Calculated properties

## cubic Y₂O₃ in Ia3̄, no. 206, interstitial Ti
HSE06 results
remark: this charge state isn't settled
shortest Ti–O separation, defect charge +4: 1.80 Å
shortest Ti–O separation, defect charge +3: 1.99 Å
shortest Ti–O separation, defect charge +2: 2.18 Å
shortest Ti–O separation, defect charge +1: 2.26 Å
shortest Ti–O separation, defect charge -1: 2.21 Å

## gaseous S(OH)(OiPr), name: hydroxo(isopropoxo)sulfur
r2SCAN-D4//ωB97X-D3(BJ) results
remark: not checked against measurements
vertical ionization potential: 8.47 eV
IP_ad: 7.87 eV
AEA (anion rearranges): 1.32 eV
vertical electron detachment energy of the rearranged anion: 1.98 eV

## reaction Al(CH3CH(CH2)CH3)(Me-amd)* → Al(CH3CH(CH2)CH3)* + Me-amd* on Al-terminated RuAl(100), Me-amd: N,N'-dimethylacetamidinate
harmonic transition-state theory on RPBE//rev-vdW-DF2 results
log10 k_fwd (s⁻¹) at 200 °C: 8.5
log10 k_fwd (s⁻¹) at 300 °C: 9.6
log10 k_fwd (s⁻¹) at 400 °C: 10.3

## a-InGaZnO (In:Ga:Zn = 4:1:1), Zn atom (neighbours O at 1.93, 1.98, 2.01 and 2.08 Å; H at 1.70 Å; nearest metal In at 2.92 Å; 1.7 Å from the defect) at interstitial H (charge 0; as H on metal; nearest metals Zn at 1.7 Å, In at 2.5 Å, In at 2.7 Å, Zn at 2.9 Å and In at 3.1 Å)
r2SCAN results
remark: a learned potential made the glass; the structure isn't a minimum in HSE06; this form is never the stable one in HSE06
s contribution to the local spin moment in the PAW sphere: -0.012 electrons
p contribution to the atom's net spin in its projector augmented-wave (PAW) sphere: -0.001 electrons
d spin density integrated over the atom's PAW sphere: 0.073 electrons

## thermal ALD of Mo on Mo(110) from Mo((CH3)3CN)2(N(CH3)2)2, then AlH3(N(CH3)3), doses: 10 Pa for 2 s then 100 Pa for 10 s, with 5 s purges
a mean-field microkinetic model on rev-vdW-DF2 (worse than guessing on published processes) results
remark: this model missed its lab check; the model has no sink for the precursor's carbon, so any that stays limits growth; the cycles deposit an excess of the co-reactant's metal, with solid AlN favoured; the co-reactant alone keeps depositing its own metal
net per-cycle Mo growth at 100 °C: 0.00 atoms/nm²
net per-cycle Mo growth at 200 °C: 0.00 atoms/nm²
net per-cycle Mo growth at 300 °C: 0.00 atoms/nm²
net per-cycle Mo growth at 400 °C: 0.00 atoms/nm²

## Ni at the coincidence interface of Rh(111) with Ti-terminated TiN(111), one solute atom per 1.00 nm², matched at 16:13 surface cells, rotated by 13.9°, TiN strained by -0.4% and -0.4%
r2SCAN results
remark: this method missed its lab check; an idealized interface, with no sites tried inside the TiN; the conductor would break within itself first
Rice-Wang ΔW_sep per solute, solute retained on the cleaved Rh surface (< 0 embrittling): -0.07 eV
segregation-induced change in ideal work of fracture per unit area, solute ending up on the Rh fracture surface: -0.01 J m-2

## fluorinated β-phase Ga₂O₃(010) with 11.6 F per square nanometre, reaction Ga* + NH3(g) → Ga(NH3)* at a top Ga atom (originally bonded to 3 F and 2 O), 1.37 nm^2 surface supercell
rev-vdW-DF2//r2SCAN+rVV10 results
remark: not checked against measurements; the surface is metastable, as it has a lower form
energy change on ligand uptake: -1.98 eV

## a free-standing (110) film of 8 cation layers cut from monoclinic (P21/c) HfO2, with 3 H2O taken up on each face per 38 Å² cell
r2SCAN+rVV10 results
remark: not checked against measurements
mean cation–anion bond length in cation layer 1 (numbered from the surface, average of the two faces): 2.123 Å
mean cation–anion bond length in cation layer 2 (numbered from the surface, average of the two faces): 2.125 Å
mean cation–anion bond length in cation layer 3 (numbered from the surface, average of the two faces): 2.127 Å
mean cation–anion bond length in cation layer 4 (numbered from the surface, average of the two faces): 2.127 Å

## a-Si₃N₄ with 4.3 NH₂/nm² and 4.3 NH/nm², tetrakis(dimethylamido)molybdenum adsorbed, simulation cell cross-section 1.16 nm²
transition-state theory on ωB97M-V//r2SCAN+rVV10 results
remark: not checked against measurements; one patch of a glass that a learned potential made; the reference surface relaxed to a lower form; the slab has a lower form
Arrhenius activation energy for molecular desorption (250 °C): 0.85 eV
log10(k_des/s⁻¹) for molecular desorption at 150 °C: 8.5
log10(k_des/s⁻¹) for molecular desorption at 250 °C: 10.4
log10(k_des/s⁻¹) for molecular desorption at 350 °C: 11.7
log10(k_des/s⁻¹) for molecular desorption at 450 °C: 12.6

## gaseous As(CF3)3, name: tris(trifluoromethyl)arsine
r2SCAN-D4//ωB97X-D3(BJ) results
IP_ad: 10.18 eV

## CCHCH₂CCCHCHC(a) → CCH₂CHC(a) + CCHCHC(a) on Ru(0001) precovered with 2.0 × 10¹⁴ CN/cm², cell cross-section 1.02 nm^2
optB88-vdW//rev-vdW-DF2 results
remark: the same calculation in rev-vdW-DF2 missed its lab check on clean surfaces' barriers; close to its periodic image, so may depend on the cell's size
reaction barrier measured from the adsorbed reactant: 0.90 eV
reverse activation barrier from the separately adsorbed products: 1.31 eV
change in apparent activation energy relative to the clean surface, both measured from the gas phase: 0.11 eV

## hexagonal Ti₂AlC in P6₃/mmc, no. 194, 1/3[21̄1̄0](011̄0) slip, d = 0.88 Å between the atomic planes on either side of the cut
RPBE on r2SCAN geometries results
remark: not checked against measurements
unstable stacking fault energy γ_usf with relaxation only normal to the slip plane: 2582 mJ/m²

## wurtzite Al₀.₇₅Sc₀.₂₅N with 8.33% Si on the cation sublattice and 8.33% C on the anion sublattice, unstressed single-domain crystal, disorder represented by a single Al₃₂Sc₁₂Si₄C₄N₄₄ quasirandom cell
PBEsol results
remark: not checked against measurements
piezoelectric tensor component e33: 2.56 C/m²
piezoelectric tensor component e31: -0.75 C/m²
piezoelectric tensor component e15: -0.25 C/m²
effective e31 of a clamped film: -2.22 C/m²

## gas-phase ion-pair formation e⁻ + TaMeCl → TaMe⁺ + Cl⁻ + e⁻
PBE0-D3(BJ)//ωB97X-D3(BJ) results
remark: not checked against measurements; a ground state's spin is unsure
thermochemical threshold at 0 K: 8.16 eV

## N vacancy in a stack of monoclinic HfO₂(001) sandwiched between TiN(111) electrodes, located in the electrode at a distance of 3.5 Å from interface #1, CN = 6 (Ti), areal concentration 6.3×10¹³ cm⁻²
HSE06 results
remark: one site in one model; far spins add noise; not checked against measurements
E_f(EF,electrode) relative to molecular N₂: 2.78 eV

## amorphous ternary oxide containing indium and gallium in a mole ratio of 1 to 1, O atom (bonded to 2 In and 1 Ga; 3.95 Å from the defect) at an O vacancy holding one H (charge -1; as H on metal; the missing O was bonded to 1 In and 2 Ga; nearest metals Ga at 1.9 Å, Ga at 2.0 Å, In at 2.2 Å, In at 3.1 Å and Ga at 3.2 Å)
HSE06 on r2SCAN geometries results
remark: such values missed their lab check; a learned potential made the glass; it may ionize in a larger cell; metals trap two of the electrons, and in HSE06 such forms are almost never as stable as charge +1
nuclear quadrupole coupling constant C_Q of ¹⁷O: 5.24 MHz